Simulation summary

According to r2SCAN+rVV10, the etch step (*O)SiF3 + Cl2(g) → *OCl + SiClF3(g) (Cl2 breaking the last Si-O back bond; once the site has reacted with 1 HF) on amorphous SiO2 with 4.1 OH per nm² (at the Si that starts bonded to F at 1.56, F at 1.57, F at 1.58 and O at 1.59 Å, whose 1.59 Å bond breaks, 1.45 nm² cell) (remark: one patch of a glass that a learned potential made; one site of one small amorphous model; the surface is metastable, as it has a lower form) has a highest occupied level of the slab (after the step, with any gaseous product gone, relative to vacuum) of -7.41 eV, a lowest unoccupied level of the slab (after the step, with any gaseous product gone, relative to vacuum) of -3.20 eV and a change in the cell's outward dipole (after the step, with any gaseous product gone, from the surface before the step) of 0.03 e Å.

At the DFT (r2SCAN) level, an O atom (bonded to 2 In and 1 Ga; to 3 In and 1 Ga without the defect; 2.10 Å from the defect) at an O vacancy (charge +2; the missing O was bonded to 3 In and 1 Ga; nearest metals Ga at 1.8 Å, In at 2.1 Å, In at 2.1 Å, In at 2.6 Å and Ga at 3.8 Å) in amorphous In-Ga-O with In:Ga = 2:1 (remark: not checked against measurements; a learned potential made the glass; includes a lasting rearrangement of the glass; without the cell's charged background, about 0.2 eV higher per unit of positive charge; with the core hole its sign may differ) shows an initial-state O 1s binding-energy shift (relative to its element's mean in the defect-free film) of -0.02 eV and an initial-state O 1s binding-energy shift (relative to the same atom without the defect) of -0.01 eV.

At the r2SCAN ΔSCF on r2SCAN+rVV10 geometries level, an O atom (in C2H7OSn; bonded to H and Sn, and to Zn of the surface; donating an H bond to O) of the adsorbed product of the step O-SnMe3* + H2O → O-SnMe2(OH)* + CH4 (earlier: SnMe4 binds at O-H and loses Me as CH4) on hydroxylated wz-ZnO(0001) (5.6 μ-OH nm⁻²) (adsorption density 0.92 nm⁻²) (remark: its lab check passed, but had no case like this; the slab has an unscreened polarization field; the slab's own field lowers the top's lines by roughly 0.2 eV against the substrate's; the product may have lower forms) shows a core-level O 1s binding energy (from the vacuum level of the adsorbate-free surface, calibrated to one measured line) of 534.46 eV, a core-level O 1s binding-energy shift (relative to the substrate's own line) of 1.19 eV and an initial-state part of the O 1s shift (relative to the substrate's own line) of 0.44 eV.

According to rev-vdW-DF2//r2SCAN+rVV10, the reaction O-H* + HfCl4 → O-HfCl3* + HCl (first ligand exchange) on chlorinated α-Al$_2$O$_3$(0001) (5.1 nm⁻² terminal Cl, 5.1 nm⁻² bridging OH) (cell area 1.37 nm²) (remark: not checked against measurements) has an adsorption energy before reaction (negative if bound) of -0.29 eV, a reaction energy (from the separated reactants to the separated products) of 1.32 eV, a reaction energy (from the separated reactants to the separated products, at the best site found) of 0.91 eV and a reaction energy (from the separated reactants to the adsorbed products, before desorption) of 1.58 eV.